HSE06 run on monoclinic ZrO2 (P21/c), substitutional fluorine on the oxygen site neighboring the zirconium vacancy (FO–VZr) (remark: F_O–v_Zr can rearrange into a lower defect) finished: metastable transition level above valence band (-1/-2) = 1.96 eV, metastable transition level below conduction band (-1/-2) = 3.25 eV, metastable transition level above valence band (-2/-3) = 1.60 eV, metastable transition level below conduction band (-2/-3) = 3.61 eV